{"compound": "β-trisilicon tetranitride", "system": "P63 before optimization", "method": "PBE", "energy relative to the P63/m structure [meV/atom]": 0.00}
{"compound": "germanium(IV) nitride", "space_group": "I-43d, cubic", "method": "r2SCAN", "remark": "doubtful: it includes the strain energy of another functional's geometry", "energy relative to the P63/m structure [meV/atom]": 57.67}
{"compound": "Sn3N4", "space_group": "I-43d", "method": "LAK", "remark": "doubtful: it includes the strain energy of another functional's geometry", "energy relative to the P63/m structure [meV/atom]": 35.52}